| formula | symmetry | system | method | calculated band-gap energy [eV] |
|---|---|---|---|---|
| FeTe2O5Br | P2_1/c | - | r2SCANh | 2.61 |
| Sn2Ta2O7 | Fd-3m | on the r2SCAN structure | r2SCANh | 2.23 |